## Ba$_3$O$_{12}$Sn$_2$SrZr$_2$ (I4mm, no. 107)
PBEsol results
remark: doubtful
directionally averaged hole effective mass (harmonic mean): 1.377 m_0

## Au4AsP5 (Cm)
r²SCAN results
crystallographic density D$_x$: 8.613 g/cm³
avg. NN distance r$_{NN}$: 2.276 angstrom
cell length a: 5.911 angstrom
b-axis length: 14.55 angstrom
cell length c: 4.809 angstrom
β (conventional cell): 108.4 deg

## MgHgI4 (P21/m)
PBE+D3(BJ) results
cell length a: 8.668 angstrom
b-axis length: 4.356 angstrom
cell length c: 13.38 angstrom
crystallographic density D$_x$: 5.089 g/cm³
avg. NN distance r$_{NN}$: 2.774 angstrom
β (conventional cell): 108.9 deg

## ordered Hf$_{0.5}$Ti$_{0.5}$Se$_2$ (I4$_1$/amd, no. 141), (110)-oriented surface, film 9.3 angstroms in thickness
PET-MAD-S 1.6 (machine-learned potential) results
surface energy per unit area: 0.30 J/m^2

## NiAl2 (Immm), (001) surface, 12.0 Å film
PBE results
electron work function: 4.12 eV

## Ni$_2$O$_6$TiZr (R3, no. 146), $\mathrm{Li_{Ni}}$ (site 1 of 2), substituted fraction x = 1/8
PBE results
cell length a: 5.207 angstrom
cell length c: 13.84 angstrom
average nearest-neighbor distance at the 6-coordinate dopant site: 2.175 angstrom
volume change per atom: -0.558 %

## orthorhombic SSn (Pnma, no. 62), ultrathin sheet, thickness of 3 layers
r2SCAN+rVV10 results
EA: 3.42 eV
expt.: SSn (Pnma): electron affinity = 3.65 eV (single crystal, 300 K, XPS and IPES)

## 2H-CSi
HSE06@PBE results
computed minimum vertical band gap: 5.029 eV
expt.: CSi (cubic, F-43m): smallest direct gap = 6.0 eV (300 K)

## hexagonal Br$_3$CdCs, (10-10)-oriented surface, film 19.8 angstroms in thickness
r²SCAN results
avg. NN distance r$_{NN}$: 2.988 angstrom
slab thickness d between the centres of the outermost atoms: 17.93 angstrom
closest atom–atom distance: 2.763 angstrom

## AlGa$_2$N$_4$Sc (R3m, no. 160), $\mathrm{Va_{Ga}}$ (q = 0) (site 2 of 2), 32-atom simulation cell, +0.8% equibiaxial strain parallel to (0001)
HSE06 results
remark: doubtful
total spin magnetic moment of the cell: 2.997 μ_B

## GeN$_4$O$_2$Ti$_3$ (P1, no. 1)
PBEsol results
average distance between Ge and its 4 nearest neighbours: 1.833 angstrom

## MgO$_6$Ta$_2$ (P4$_2$/mnm, no. 136), (001)-oriented surface, film 18.4 angstroms in thickness
PET-OMat-S (machine-learned potential) results
surface energy per unit area: 1.92 J/m^2

## Hg$_3$SeTe$_2$ (P3m1, no. 156), (11-20)-oriented surface, film 6.8 angstroms in thickness
PET-OMAD-S (machine-learned potential) results
surface energy per unit area: 0.17 J/m^2

## CdLiPtSn (F-43m, no. 216), (110)-oriented surface, film 9.2 angstroms in thickness
r2SCAN+rVV10 results
remark: doubtful: it includes the strain energy of another functional's geometry
surface energy per unit area: 0.93 J/m^2

## O$_7$ScSi$_2$Y (C2, no. 5)
PBEsol results
directionally averaged hole effective mass (harmonic mean): 2.348 m_0

## CaF$_4$Hg (Cmmm, no. 65), (100)-oriented surface, film 10.9 angstroms in thickness
rSCAN results
remark: doubtful: it includes the strain energy of another functional's geometry
surface energy per unit area: 0.45 J/m^2